r2SCAN+rVV10 gives the band of the antisymmetric W-F stretch of F bonded to W (the lower in wavenumber of 2 such; one mode per cell) at the reacting site after the step O-SiMe3* + WF6 → O-WF5* + SiMe3F (earlier: SiMe3(NMe2) binds at O-H and loses NMe2 as HNMe2) on (101)-oriented alpha-cristobalite SiO2 with 4.9 Q3 Si-OH surface sites per nm² (1.6 nm² cell) (remark: not checked against measurements; the product may have lower forms) an infrared intensity (per cell, field normal to the surface) of 3.1 km/mol.